Crystal, Symmetry, System, Functional, Remark, Result
Al4S4TeSe, Cm, -, rVV10, without LO-TO splitting, highest zone-center phonon 463 cm⁻¹
tetragonal Ni4W, I4/m, "ε_[110] = -1.2%, uniaxial", MEAM (force field), without LO-TO splitting, highest zone-center phonon 311 cm⁻¹
CdSnO3, R3c, -, DFT-HSE06, doubtful: it includes the strain energy of another functional's geometry, formation energy -1.4 eV per atom
In4As2NP, Cm, +2% uniaxial strain along [001], HISS+SOC, -, volume 24 Å³ per atom
orthorhombic Mg2Sc3TiC2Sn2, Fmmm, -, DFT (LDA), -, density of states within about 0.4 eV of the Fermi level 0.378 states/eV per atom
tetragonal ordered Ir2Ge0.5Si0.5, P4/mmm, -, DFT-PBEsol, -, lowest optical phonon at the zone centre (negative if imaginary) 98.96 cm⁻¹
rhombohedral Cd2CsBO3BrCl, R3, -, DFT-PBEsol, -, bulk modulus 25 GPa
cubic In4Ni, Pm-3m, -, DFT-r2SCAN, -, volume 24 Å³ per atom